| formula | system | functional | remark | change in adsorption energy from the clean surface (positive if weaker) [eV] |
|---|---|---|---|---|
| Mo(C6H6)(CO)3 adsorbed on the Mo(110) surface precovered with 9.1 × 10^14 NH/cm² | periodic surface cell of 1.75 square nanometres | rev-vdW-DF2 | this method missed its lab check on clean surfaces; the layer rearranges into a lower form than its reference; it may split as it lands | 1.53 |
| atomic H on Rh(211) pre-covered by 1,1,1,5,5,5-hexafluoropentane-2,4-dionate at 2.2 per nm² | 1.78 nm² cell, hfac: hexafluoroacetylacetonate | rev-vdW-DF2 | this method missed its lab check on clean surfaces; the layer rearranges into a lower form than its reference; the search may have missed a lower arrangement of the layer; the clean surface's cell may differ in width | 0.11 |
| SiHI2 adsorbed on Si-terminated CoSi2(111) precovered with 3.4 (EtCp) per nm² | periodic surface cell of 1.49 square nanometres | RPBE//rev-vdW-DF2 | the same calculation in rev-vdW-DF2 missed its lab check on clean surfaces; an adsorbed state may be short-lived; the layer has a lower arrangement that the search missed; the clean surface's cell may differ in width | 1.41 |
| H2O on ethylbenzene-modified Ru(10-15) (1.8 ethylbenzene molecules nm⁻²) | 1.69 nm² cell, PhEt: ethylbenzene | optB88-vdW//rev-vdW-DF2 | the same calculation in rev-vdW-DF2 missed its lab check on clean surfaces; the clean surface's cell may differ in width | 0.21 |
| N2H4/Ir(211) (methylcyclopentadienyl precoverage 1.6 nm⁻²) | periodic surface cell of 1.82 square nanometres | rev-vdW-DF2 | this method missed its lab check on clean surfaces; the clean surface's cell may differ in width | 0.43 |
| SiHCl3 on Mo3Si(110) with Si termination and an N precoverage of 11.8 per nm² | periodic surface cell of 1.35 square nanometres | r2SCAN+rVV10//rev-vdW-DF2 | the same calculation in rev-vdW-DF2 missed its lab check on clean surfaces; the surface itself rearranges; the layer rearranges into a lower form than its reference; may include a further rebuilding of the surface; it binds differently on the clean surface | -0.02 |
| Ni(CO)4 adsorbate on delta-Ni2Si(100) indexed with b < a < c, Ni termination, precovered with CO at 3.8 nm⁻² | periodic surface cell of 1.05 square nanometres | optB88-vdW//rev-vdW-DF2 | the same calculation in rev-vdW-DF2 missed its lab check on clean surfaces; the layer rearranges into a higher form than its reference, and a lower one may exist; it may split as it lands; an adsorbed state may be short-lived | 0.24 |
| Cu(dmap)2 adsorbed on Al-terminated θ-CuAl2(001) precovered with 5.5 C2H5 per nm² | 1.83 nm² cell, dmap: 1-dimethylamino-2-propoxide | rev-vdW-DF2 | this method missed its lab check on clean surfaces; the surface itself rearranges; the layer rearranges into a higher form than its reference, and a lower one may exist; an adsorbed state may be short-lived; it may split as it lands; a bond is so stretched that an adsorbate may be little more than its pieces; the clean surface was searched harder than the layer | 3.87 |
| H* on Si-terminated tetragonal MoSi2(112) pre-covered with 1.8 C6H6 nm⁻² | periodic surface cell of 1.65 square nanometres | optB88-vdW//rev-vdW-DF2 | the same calculation in rev-vdW-DF2 missed its lab check on clean surfaces; an adsorbed state may be short-lived; the clean surface's cell may differ in width | 0.16 |
| H2 adsorbed on Co/Si-terminated CoSi(100) precovered with 13.7 Si per nm² | 1.17 nm² cell | RPBE//rev-vdW-DF2 | the same calculation in rev-vdW-DF2 missed its lab check on clean surfaces; it binds differently on the clean surface | 0.45 |